First-principles data

(100)-oriented D022 Ni3Ta surface, 7.2-Å-thick slab / DFT-LDA / WF: 4.9 eV
InAg2, slab model of the (101) surface, slab thickness ca. 8 Å, Miller indices {610} in the underlying cubic lattice, Sn substitution at the outermost In positions / r2SCAN meta-GGA / WF: 4.4 eV
Sn3MoHfSe10 [Cm, No. 8], 2D sheet, 2L / rVV10 / WF: 5.6 eV
ZnCuMg4, slab model of the (100) surface, thickness ≈ 13 Å, Cd substituted for the outermost Mg / DFT-LDA / WF: 4.3 eV
CaLa4Au5, (110) film, about 10 Å thick ({110} on the underlying cubic axes) / vdW-DF3-opt2 / WF: 3.1 eV
(100)-oriented GaIr2Ta surface [I4/mmm, No. 139], 8.0-Å-thick slab / r2SCAN meta-GGA / WF: 5.0 eV
AlFe3Ge, slab model of the (10-11) surface, ≈8-Å-thick layer, indices in the ordered crystal's lattice basis / r2SCAN meta-GGA (remark: doubtful) / WF: 4.7 eV
(010)-oriented PtSeTe surface [P2_1/m, No. 11], 7.8-Å-thick slab / DFT (PBEsol) / WF: 5.1 eV
(001)-oriented Ga2NiBa surface [Cmcm, No. 63], 3.5-Å-thick slab / HSE06 hybrid DFT (remark: doubtful: the k-mesh, or the interpolation on it, may be too coarse) / WF: 3.0 eV
SnTaTi, slab model of the (001) surface, thickness ≈ 7 Å, Sb substituted for the outermost Sn / optB86b-vdW / WF: 3.6 eV
(100)-oriented Mo5V2 surface [C2/m, No. 12], 9.6-Å-thick slab / HISS / WF: 4.2 eV
(11-20)-oriented PdIr2Fe surface [R-3m, No. 166], 4.0-Å-thick slab / DFT (PBEsol) / WF: 4.8 eV